Calculated properties

| Formula | Symmetry | Theory | Remark | Energy relative to the composition-weighted average of TaTe4 and NbTe4 in their P4/mcc forms [meV/atom] |
|---|---|---|---|---|
| tetragonal ordered Ta0.5Nb0.5Te4 | P422, No. 89 | optB86b-vdW | doubtful: the cell and its end members may not have kept one structure | -0.876 |